IrAu7 in Fm-3m
functional: MACE-MPA-0 (machine-learned potential)
lowest Γ-point phonon frequency excluding acoustic modes (imaginary reported as negative): 54.45 cm^-1